First-principles data

[PBE+D3(BJ)] Sc3NSe3 (#189), neutral Sc_Se defect, 28 atoms/cell: mean radial displacement of the defect's first coordination shell (positive outward) = 0.144 Å, largest atomic shift in the host crystal = 2.019 Å
[PBE+D3(BJ)] ordered W0.5Mo0.5SSe (#156), neutral S_Mo defect, 24 atoms/cell: mean radial displacement of the defect's first coordination shell (positive outward) = 0.083 Å, largest atomic shift in the host crystal = 0.126 Å
[LDA] ordered In0.375Ga0.625As (#38), neutral V_Ga defect (site 1 of 3), 32 atoms/cell: mean radial displacement of the defect's first coordination shell (positive outward) = -0.314 Å, largest atomic shift in the host crystal = 0.415 Å
[r2SCAN] Si6C5Ge (#25), neutral Ge_C defect (site 3 of 3), 48 atoms/cell: mean radial displacement of the defect's first coordination shell (positive outward) = 0.283 Å, largest atomic shift in the host crystal = 0.290 Å